First-principles data

A Sr_Al center in AlN (charge +2, spin 3/2, about Cs symmetry, nucleus: Sr with 5 N at 2.26 to 2.93 Å, part of the defect, 2.3 Å from the atom with the most spin) was studied in HSE06 (remark: the ground state is unsure; rough, as it's sensitive to the k-mesh; the isotropic part lacks core polarization), where its strontium-87 hyperfine tensor eigenvalue closest to zero equals -31.2 MHz, its ⁸⁷Sr principal hyperfine coupling constant of intermediate magnitude equals -38.7 MHz and its ⁸⁷Sr hyperfine principal component Azz (largest in magnitude) equals -41.6 MHz.